Calculated properties

* antifluorite Ca2Sn, P atom occupying a Sn lattice site, 1 in 8: PBEsol (remark: doubtful: the moment doesn't fit the electron count, so bands are partly filled on this k-mesh) total spin magnetic moment of the cell 0.745 μB, maximum site-projected spin moment 0.020 μB
* In3AlSe6 (Cm), Sn substituting for In (4-fold site), 1 in 12: r2SCAN+rVV10 (remark: doubtful) total spin magnetic moment of the cell 0.353 μB, maximum site-projected spin moment 0.056 μB